Simulation summary

Li4Cu2Se3 (P-3m1) was studied in r²SCANh, where its calculated Eg equals 2.30 eV.